compound & symmetry & theory & spontaneous polarization P_s [μC/cm2] \\
\hline
monoclinic Bi8WMo2TeO24 & P2_1, #4 & r2SCAN, at 0 K, by one route & 63.9 \\
orthorhombic CaZn3O4 & Pmn2_1, #31 & r2SCAN, at 0 K, by one route & 59.8 \\
monoclinic Rb2BiSbF8 & P2_1, #4 & r2SCAN, at 0 K, by one route & 46.5 \\
monoclinic La2FeInO6 & C2/m, #12 & r2SCAN+U, at 0 K, by one route & 0 \\
orthorhombic BaPbFeNbO6 & Pmn2_1, #31 & r2SCAN, at 0 K, by one route & 44.9 \\
orthorhombic Sr2PbTi4SnO12 & Imm2, #44 & r2SCAN, at 0 K, by one route & 118.4 \\
monoclinic Bi6Mo2TeO18 & Pc, #7 & r2SCAN, at 0 K, by one route & 59.8 \\
γ-diantimony trioxide & - & r2SCAN, at 0 K, by one route & 0 \\
orthorhombic Bi2MoO6 & Pca2_1, #29 & r2SCAN+U, at 0 K, by one route & 82.1 \\
monoclinic MoO3 (molybdic oxide) & Pc, #7 & r2SCAN+U, at 0 K, by one route & 62.3 \\
monoclinic K4CuIn5Se10 & Cc, #9 & r2SCAN, at 0 K, by one route & 3.8 \\
Sr3Pb2Ti6SnO18 & Amm2 & r2SCAN, at 0 K, by one route & 110.1 \\
monoclinic FeO (iron monoxide) & C2/m, #12 & r2SCAN, at 0 K, by one route & 0 \\
orthorhombic CrMo8O27 & Ama2, #40 & r2SCAN+U, at 0 K, by one route & 66.8 \\
monoclinic ZnTiO3 (zinc metatitanate) & C2/m, #12 & r2SCAN, at 0 K, by one route & 0 \\